Simulation summary

* NaTeO₃ (space group #146): hybrid DFT (HSE06) calculated energy band gap 1.57 eV